| Crystal | Symmetry | System | Method | Remark | Surface energy [J/m²] |
|---|---|---|---|---|---|
| SrAuP(001) surface | No. 198 | film thickness 9.8 Å | PBEsol+D3 | doubtful: it includes the strain energy of another functional's geometry | 1.20 |
| CoCu2 | P-6m2 | (11-20) surface, 6.2 Å film | DFT-HSE06 | doubtful: it includes the strain energy of another functional's geometry | 1.53 |
| CaAg3Ga3(010) surface | No. 11 | film thickness 10.9 Å | DFT-PBEsol | doubtful: the cells may differ in a second way, such as a distortion that only some of them made, so their differences needn't come from the stated change | 0.87 |
| Pt2PdB(100) surface | No. 63 | film thickness 8.4 Å | DFT-PBEsol | - | 1.95 |
| Pd3InSn2 | Cmcm | (100) surface, 12.2 Å film | AM05 | doubtful: it includes the strain energy of another functional's geometry | 1.15 |
| CaLaS2(110) surface | No. 123 | film thickness 14.3 Å | DFT-HSE06 | doubtful: it includes the strain energy of another functional's geometry | 0.55 |
| Ti6Ga2As | P-62m | (10-10) surface, 6.0 Å film | AM05 | doubtful: it includes the strain energy of another functional's geometry | 2.43 |
| YbFe4Ge2 | P42/mnm | (100) surface, 10.6 Å film | rMS-RPBEl | doubtful: it includes the strain energy of another functional's geometry | 1.48 |
| In3Al2Sb5(100) surface | No. 44 | film thickness 9.0 Å | PET-OMat-S (machine-learned potential) | - | 0.41 |
| Ti2V2C3N(11-20) surface | No. 166 | film thickness 5.9 Å | DFT-PBEsol | - | 3.44 |
| Ta2Ni5(010) surface | No. 72 | film thickness 10.9 Å | EAM (force field) | - | 2.11 |
| Au5Zn2(001) surface | No. 15 | film thickness 11.0 Å | SevenNet-0 (machine-learned potential) | - | 0.63 |